First-principles data

When gaseous AlMe3(NCMe) (name: (acetonitrile)trimethylaluminium) is calculated with r2SCAN-D4//ωB97X-D3(BJ) (remark: not checked against measurements), the vertical ionization potential is 8.18 eV, the adiabatic ionization energy is 7.40 eV, the adiabatic electron affinity (AEA) is 0.63 eV and the first VDE of the corresponding monoanion is 1.91 eV. When gaseous VMe2 (name: dimethylvanadium) is calculated with ωB97M-V//ωB97X-D3(BJ) (remark: not checked against measurements), the vertical ionization potential is 7.47 eV, the IP_ad (cation rearranges during geometry optimization) is 6.46 eV, the vertical electron affinity (VEA) is 0.38 eV, the adiabatic electron affinity (AEA) is 0.57 eV and the first VDE of the corresponding monoanion is 0.64 eV. We ran PBE0-D3(BJ)//ωB97X-D3(BJ) on gaseous MoO2Cl(OMe) (name: chloro(methoxo)dioxomolybdenum) (remark: not checked against measurements) and found that its vertical ionization potential is 11.17 eV, its adiabatic ionization energy is 10.64 eV, its vertical electron affinity (VEA) is 0.96 eV, its adiabatic electron affinity (AEA) is 1.90 eV and its first VDE of the corresponding monoanion is 2.67 eV. We ran ωB97M-V//ωB97X-D3(BJ) on gaseous Al(iBu)3 (name: triisobutylaluminium (TIBA)) and found that its vertical ionization potential is 8.79 eV and its adiabatic ionization energy is 7.91 eV. When gaseous PO(OH)2 (name: dihydroxooxophosphorus) is calculated with B2GP-PLYP-D3(BJ)//ωB97X-D3(BJ) (remark: not checked against measurements), the vertical ionization potential is 9.47 eV, the adiabatic ionization energy is 8.06 eV, the vertical electron affinity (VEA) is 1.29 eV, the adiabatic electron affinity (AEA) is 2.32 eV and the first VDE of the corresponding monoanion is 3.29 eV. We ran PBE0-D3(BJ)//ωB97X-D3(BJ) on gaseous NbF5(CO) (name: carbonylpentafluoroniobium) (remark: not checked against measurements) and found that its vertical ionization potential is 13.83 eV, its IP_ad (cation rearranges during geometry optimization) is 11.51 eV, its vertical electron affinity (VEA) is 1.04 eV, its adiabatic electron affinity (AEA) is 2.18 eV and its first VDE of the corresponding monoanion is 3.05 eV. When gaseous Hf(SiH3)4 (name: tetrakis(silyl)hafnium) is calculated with PBE0-D3(BJ)//ωB97X-D3(BJ) (remark: not checked against measurements), the vertical ionization potential is 8.71 eV, the IP_ad (cation rearranges during geometry optimization) is 6.75 eV, the vertical electron affinity (VEA) is 1.93 eV, the adiabatic electron affinity (AEA) is 2.24 eV and the first VDE of the corresponding monoanion is 2.39 eV. When gaseous MoO(OMe) (name: methoxooxomolybdenum) is calculated with CCSD(T)//ωB97X-D3(BJ) (remark: not checked against measurements), the vertical ionization potential is 7.81 eV, the adiabatic ionization energy is 7.72 eV, the vertical electron affinity (VEA) is 0.93 eV, the adiabatic electron affinity (AEA) is 1.03 eV and the first VDE of the corresponding monoanion is 1.02 eV. When gaseous GeF3 (name: trifluorogermyl radical) is calculated with CCSD(T)//ωB97X-D3(BJ) (remark: not checked against measurements), the vertical ionization potential is 11.47 eV, the adiabatic ionization energy is 10.03 eV, the vertical electron affinity (VEA) is 3.04 eV, the adiabatic electron affinity (AEA) is 3.77 eV and the first VDE of the corresponding monoanion is 4.54 eV. When gaseous AlF3(thf) (name: trifluoro(tetrahydrofuran)aluminium) is calculated with PBE0-D3(BJ)//ωB97X-D3(BJ) (remark: not checked against measurements), the vertical ionization potential is 11.54 eV, the first adiabatic ionization energy (cation fragmented but still loosely held together) is 10.39 eV, the electron affinity (adiabatic, anion rearranged) is 1.19 eV and the vertical detachment energy of the rearranged anion is 4.20 eV. When gaseous SiCl2I2 (name: dichlorodiiodosilane) is calculated with CCSD(T)//ωB97X-D3(BJ), the vertical ionization potential is 9.73 eV and the adiabatic ionization energy is 9.48 eV. We ran r2SCAN-D4//ωB97X-D3(BJ) on gaseous 2-C4F6 (name: hexafluoro-2-butyne) (remark: this method's mean absolute error is over its lab check's limit) and found that its vertical ionization potential is 12.14 eV and its adiabatic electron affinity (AEA) is 1.13 eV. We ran PBE0-D3(BJ)//ωB97X-D3(BJ) on gaseous ScCl2(SMe) (name: dichloro(methanethiolato)scandium) (remark: not checked against measurements) and found that its vertical ionization potential is 9.44 eV, its adiabatic ionization energy is 8.81 eV, its vertical electron affinity (VEA) is 1.34 eV, its adiabatic electron affinity (AEA) is 1.57 eV and its first VDE of the corresponding monoanion is 1.82 eV. We ran PBE0-D3(BJ)//ωB97X-D3(BJ) on gaseous Ga(NH2) (name: amidogallium) and found that its vertical ionization potential is 9.03 eV. We ran B2GP-PLYP-D3(BJ)//ωB97X-D3(BJ) on gaseous SiCl(OEt) (name: chloro(ethoxo)silicon) (remark: not checked against measurements) and found that its vertical ionization potential is 9.56 eV, its adiabatic ionization energy is 8.88 eV, its adiabatic electron affinity (AEA) is 0.39 eV and its first VDE of the corresponding monoanion is 0.85 eV. When gaseous Si3H8 (name: trisilane) is calculated with B2GP-PLYP-D3(BJ)//ωB97X-D3(BJ), the vertical ionization potential is 9.93 eV and the adiabatic ionization energy is 9.09 eV. When gaseous GeH(NMe2) (name: (dimethylamido)hydridogermanium) is calculated with PBE0-D3(BJ)//ωB97X-D3(BJ) (remark: not checked against measurements), the vertical ionization potential is 8.57 eV, the adiabatic ionization energy is 8.22 eV, the adiabatic electron affinity (AEA) is 0.33 eV and the first VDE of the corresponding monoanion is 0.56 eV. When gaseous ReO2Cl2 (name: dichlorodioxorhenium) is calculated with CCSD(T)//ωB97X-D3(BJ) (remark: not checked against measurements), the vertical ionization potential is 9.17 eV, the adiabatic ionization energy is 8.80 eV, the vertical electron affinity (VEA) is 2.46 eV, the adiabatic electron affinity (AEA) is 2.91 eV and the first VDE of the corresponding monoanion is 3.17 eV. When gaseous Nb(OMe)3 (name: trimethoxoniobium) is calculated with PBE0-D3(BJ)//ωB97X-D3(BJ) (remark: not checked against measurements), the vertical ionization potential is 5.62 eV, the adiabatic ionization energy is 5.55 eV, the adiabatic electron affinity (AEA) is 0.14 eV and the first VDE of the corresponding monoanion is 0.29 eV. When gaseous Ru(allyl)I (name: (allyl)iodoruthenium) is calculated with B2GP-PLYP-D3(BJ)//ωB97X-D3(BJ) (remark: not checked against measurements), the vertical ionization potential is 8.07 eV and the adiabatic electron affinity (AEA) is 2.00 eV. When gaseous BHFCl (name: chlorofluoroborane) is calculated with CCSD(T)//ωB97X-D3(BJ), the vertical ionization potential is 12.46 eV and the adiabatic ionization energy is 12.07 eV. We ran B2GP-PLYP-D3(BJ)//ωB97X-D3(BJ) on gaseous Bi(NH2)2 (name: diamidobismuth) (remark: not checked against measurements) and found that its vertical ionization potential is 6.85 eV, its adiabatic ionization energy is 6.50 eV, its vertical electron affinity (VEA) is 0.54 eV, its adiabatic electron affinity (AEA) is 1.09 eV and its first VDE of the corresponding monoanion is 1.22 eV. We ran B2GP-PLYP-D3(BJ)//ωB97X-D3(BJ) on gaseous SiCl2(NMe3) (name: dichloro(trimethylamine)silicon) (remark: not checked against measurements) and found that its vertical ionization potential is 8.05 eV, its adiabatic ionization energy is 7.22 eV, its AEA (anion consists of loosely bound fragments) is 0.13 eV and its negative-ion vertical detachment energy (ion made up of loosely held fragments) is 2.98 eV. When gaseous Se(SiH3)Cl (name: chloro(silyl)selenium) is calculated with CCSD(T)//ωB97X-D3(BJ) (remark: not checked against measurements), the vertical ionization potential is 9.25 eV, the adiabatic ionization energy is 9.00 eV, the vertical electron affinity (VEA) is 0.51 eV, the adiabatic electron affinity (AEA) is 1.90 eV and the first VDE of the corresponding monoanion is 3.26 eV.